DFT results

Formula	Symmetry	System	Theory	Remark	Result
ZrHf2S6	C2/m	-	PET-OMAD-S+D3(BJ) (machine-learned potential)	-	compression modulus 50 GPa
Ge5Si7	P3m1	Ga incorporated on the Si sublattice (site 6 of 7), 1 out of 21	r²SCAN	doubtful	M_tot per cell 0.294 μB; largest on-site spin moment 0.015 μB
Ti2ThO6	C2/c	neutral H interstitial, 36-site supercell	PBEsol	-	calculated widest band gap in the vicinity of the Fermi level 3.098 eV; calculated energy separation between the highest filled and lowest empty states 0.141 eV
RuFe (110)	P4/mmm	film thickness 5.4 Å	LDA	doubtful: it includes the strain energy of another functional's geometry	γ_surf 3.72 J m-2
alpha-PtO2	P63mc	sheet, 2L	PBE+D3(BJ)	-	E_vac − E_CBM 5.43 eV
Al2Ru	I4/mmm	neutral missing Ru atom, supercell of 27 atoms, under ruthenium-rich conditions	r²SCAN	-	E_f 3.24 eV
Li2ZrTeO6	R3	Nb substituting for Te, 1 in 4	revPBE	-	M_tot per cell 1 μB; largest on-site spin moment 0.096 μB
NiFeB2 (010)	Amm2	film thickness 5.7 Å	PBEsol	-	net magnetization 0.20 μ_B/atom
HgZn3Na4As4	I-42m	-	PBEsol	-	isotropic aggregate V_S 1.899 km/s; Debye temperature from elastic constants 229.6 K
AlGaIn2O6	P-6m2	Ge incorporated on the Ga sublattice, 1 out of 4	PBEsol	-	cell parameter a 3.308 Å; c-axis lattice parameter 11.97 Å; ⟨d_NN⟩ (dopant site, 5-fold coordination) 1.878 Å; relative change in mean atomic volume 0.798 %
AlTaO4	Cmc21	-	r²SCAN	-	enthalpy of formation -2.95 eV atom⁻¹
SnPbSTe	R3m	-	r²SCAN	doubtful: it includes the strain energy of another functional's geometry	enthalpy of formation -0.44 eV atom⁻¹
antifluorite Li2Te (111)	-	film thickness 11.3 Å	vdW-DF-cx	-	calculated band gap E_g 3.29 eV
In2Al2CdMgS8	Imm2	-	PET-OMAD-S (machine-learned potential)	-	enthalpy of formation -0.92 eV atom⁻¹
hexagonal LiZnSb	P63mc	(10-10) surface, 15.5 Å film	HSE06@PBE	-	IP 4.52 eV
Al2BAs3 (11-20)	P3m1	film thickness 7.7 Å	PBE	-	E_vac − E_CBM 4.32 eV